Calculations on Ca3Cu6Si2 (calcium copper silicide) in Im-3m, no. 229 with r2SCAN yield a magnetic moment of 0.0 μB per atom.

With r2SCAN+U+rVV10, we obtain for RbTlFe2I8 (rubidium thallium iron iodide) in C2/m, no. 12 a magnetic moment of 0.0 μB per atom.

With r2SCAN, we obtain for Ca3Ge (calcium germanide) in P21/m, no. 11 a magnetic moment of 0.0 μB per atom.

Calculations on Co2FeO4 (cobalt iron oxide) in P4122, no. 91 with r2SCAN+U yield a magnetic moment of 0.3 μB per atom. When Co2FeO4 (spinel, Fd-3m) is measured, the saturation moment per atom is 0.143 μB.